We ran r²SCAN on YZnAsO (space group P4/nmm) (at 600 K) and found that its lattice contribution to the thermal conductivity parallel to a is 3.3 W/(m K), its κ_L,b is 3.3 W/(m K) and its phonon thermal conductivity parallel to c is 1.4 W/(m K). When rhombohedral BiTa3(PO4)6 (space group R3) is calculated with r²SCAN, the total (electronic + ionic) dielectric constant is 10.2. We ran r2SCAN with spin–orbit coupling on beta-MgAgSb (remark: The undoped crystal's own electrons and holes change the coefficient by 10 μV/K or more up to 10²¹ per cm³ at 300 K, up to 10²¹ at 600 K and up to 10²¹ at 900 K, and the second set's often at heavier doping and lower temperature too. Those values hang on the overlap, and on giving electrons and holes the same relaxation time. r2SCAN can close a real gap. HSE06 gives these bands no gap) and found that its Seebeck coefficient along a at zero doping and T = 300 K is 11 μV K⁻¹, its Seebeck coefficient along a at zero doping and T = 600 K is 20 μV K⁻¹, its Seebeck coefficient along a at zero doping and T = 900 K is 25 μV K⁻¹, its thermoelectric power of the undoped crystal parallel to the c axis at 300 K is -2 μV K⁻¹, its thermoelectric power of the undoped crystal parallel to the c axis at 600 K is -6 μV K⁻¹ and its thermoelectric power of the undoped crystal parallel to the c axis at 900 K is -11 μV K⁻¹. We ran r²SCAN on CuGeF5 (space group Immm) (remark: has imaginary modes) and found that its lowest phonon frequency ω_min (imaginary shown as negative) is -65 1/cm. When murdochite-type Ni6MnO8 is calculated with HSE06, the ε_∞ is 5.00, the optical refractive index is 2.24, the double refraction is 0.000, the sub-gap reflectivity R is 0.146 and the electronic polarizability volume is 19.7 Å³ per formula unit. When BaSr2Ge3O9 (space group P-1) (at 300 K) is calculated with r²SCAN, the phonon frequency below which 50% of the heat is carried is 38 1/cm and the phonon frequency below which 90% of the heat is carried is 144 1/cm. When positive charge carriers (holes) in tetragonal Sr3GeO5 (space group P4/ncc) is calculated with r2SCAN with spin–orbit coupling, the highest power factor normalised by the relaxation time at 300 K is 44 ×10¹⁰ W/(m K² s), the highest power factor normalised by the relaxation time at 600 K is 56 ×10¹⁰ W/(m K² s) and the highest power factor normalised by the relaxation time at 900 K is 58 ×10¹⁰ W/(m K² s). When conduction electrons in triclinic C7H4N3OTl (space group P-1) is calculated with r2SCAN with spin–orbit coupling, the highest power factor normalised by the relaxation time at 300 K is 4.9 ×10¹⁰ W/(m K² s), the highest power factor normalised by the relaxation time at 600 K is 7.0 ×10¹⁰ W/(m K² s) and the highest power factor normalised by the relaxation time at 900 K is 7.4 ×10¹⁰ W/(m K² s).